First-principles data

With MACE-MPA-0 (machine-learned potential), we obtain for Te on the Se site (Te_Se) in Au2 C1 Na4 Se1 in No. 38 (1 in 4) a ΔE_sub of 0.61 eV.